Simulation summary

Calculations on orthorhombic MgSiN2 with PBEsol yield a formation energy of -1.28 eV atom⁻¹. Calculations on WV2TaC4 (R3m) with HSE06 yield a formation energy of -0.37 eV atom⁻¹. Calculations on SrPdZnGa (R3m) with TM (remark: doubtful: it includes the strain energy of another functional's geometry) yield a formation energy of -0.45 eV atom⁻¹. With PET-OMAD-S+D3(BJ) (machine-learned potential), we obtain for tetragonal SrHN (#107) a formation energy of -0.86 eV atom⁻¹. With BEEF-vdW, we obtain for tetragonal MnSrAs (#129) (remark: not the ground state) a formation energy of -0.54 eV atom⁻¹. With LDA, we obtain for ZrNb5C6 (P4/mmm) (remark: doubtful: it includes the strain energy of another functional's geometry) a formation energy of -0.67 eV atom⁻¹. Calculations on SrMgO2 (P4/nmm) with r2SCAN yield a formation energy of -2.92 eV atom⁻¹. With PET-MAD-S 1.6+D3(BJ) (machine-learned potential), we obtain for tetragonal Cd4SeSPo2 (#82) a formation energy of -0.54 eV atom⁻¹. Calculations on tetragonal Rh3Sc2Y (#123) with LDA yield a formation energy of -0.93 eV atom⁻¹. With PBEsol, we obtain for rhombohedral Al4PdSi (#166) a formation energy of -0.31 eV atom⁻¹. With PBEsol, we obtain for orthorhombic Au8La2SrBa (#71) a formation energy of -0.73 eV atom⁻¹. With PBEsol, we obtain for orthorhombic AlV6Ge (#38) a formation energy of -0.23 eV atom⁻¹. Calculations on tetragonal Ru2CaSrGe2 (#99) with LAK yield a formation energy of -0.54 eV atom⁻¹. Calculations on Sn3Ge5 (Amm2) with mBEEF (remark: doubtful: it includes the strain energy of another functional's geometry) yield a formation energy of 0.09 eV atom⁻¹. With r2SCAN, we obtain for monoclinic Na4H2O2BrCl (#6) a formation energy of -1.66 eV atom⁻¹. Calculations on tetragonal NiIrZrSi2 (#119) with SevenNet-0 (machine-learned potential) yield a formation energy of -0.86 eV atom⁻¹. With LDA, we obtain for tetragonal Rh3Zn (#139) a formation energy of -0.23 eV atom⁻¹. With rSCAN, we obtain for orthorhombic AgNiSr2Si6 (#38) (remark: doubtful: it includes the strain energy of another functional's geometry) a formation energy of -0.32 eV atom⁻¹. With PBEsol, we obtain for Sn2Bi2Te5 (Cm) a formation energy of -0.20 eV atom⁻¹. Calculations on rhombohedral InCsS2 (#166) with r2SCAN yield a formation energy of -1.07 eV atom⁻¹. Calculations on trigonal Ga3K3S3Te2Se (#157) with r2SCAN (remark: doubtful: it includes the strain energy of another functional's geometry) yield a formation energy of -0.19 eV atom⁻¹. Calculations on trigonal AuB (#164) with SevenNet-l3i5 (machine-learned potential) yield a formation energy of 0.36 eV atom⁻¹. Experiment gives SnZnP2 (I-42d) a formation enthalpy of -86.6 kJ/mol, or -0.224 eV/atom. With PET-MAD-S 1.6 (machine-learned potential), we obtain for rhombohedral SnZnP2 (#160) a formation energy of -0.23 eV atom⁻¹. In experiments on Bi2Se3 (R-3m), the formation enthalpy is -33.9 kcal/mol, or -0.294 eV/atom (298 K, free-energy function of solid estimated, Knudsen effusion). With r²SCAN+D3(BJ), we obtain for trigonal Bi2Se3 (#164) a formation energy of -0.43 eV atom⁻¹.